Simulation summary

Compound	Space group	Method	Result
Br12Ca7Te	R-3, no. 148	r2SCAN+rVV10	electric field gradient Vzz at Te -0.006 ×10²¹ V/m²; asymmetry parameter η of the Te EFG tensor 0.00
RbCoNbSe3	P21/m	r2SCAN	occupation n_4p per Se atom 4.7; barycentre of the filled part of the Se 4p band referenced to the valence band edge Ev -3.55 eV